We ran HSE06@PBE on C5Si (space group P-3m1, #164) and found that its theoretical lowest direct bandgap is 3.934 eV.

We ran HSE03 on Ge3SeTe2 (space group C2/m, #12) (pressure: 4 GPa) and found that its theoretical lowest direct bandgap is 0.170 eV.

When ordered In0.5Sc0.5N (space group P-4m2, #115) (+0.5% isotropic strain within the (001) plane) is calculated with GW (G0W0@PBE), the theoretical lowest direct bandgap is 2.720 eV.

As measured, AlAs (F-43m) has a smallest direct gap of 3.13 eV. When aluminium arsenide is calculated with HSE, the theoretical lowest direct bandgap is 2.866 eV.